r2SCAN run on CuBeGaSe3 [Cm] finished: theoretical density = 5.20 g/cm3, energy relative to competing phases = 27 meV atom⁻¹, cohesive energy of the solid = 3.69 eV per atom
r2SCAN run on NbMo7 intermetallic [Fm-3m, No. 225] finished: theoretical density = 9.82 g/cm3, energy relative to competing phases = 536 meV atom⁻¹, cohesive energy of the solid = 5.24 eV per atom, electronic density of states at the Fermi level N(EF) = 1.34 per eV per atom
r²SCAN+rVV10 run on Tb5GeTe4 [C2/m, No. 12] finished: theoretical density = 8.04 g/cm3, energy relative to competing phases = 2 meV atom⁻¹, electronic density of states at the Fermi level N(EF) = 0.36 per eV per atom
r2SCAN run on In2Se2S [I4_1md, No. 109] finished: theoretical density = 4.09 g/cm3, energy relative to competing phases = 53 meV atom⁻¹, cohesive energy of the solid = 3.23 eV per atom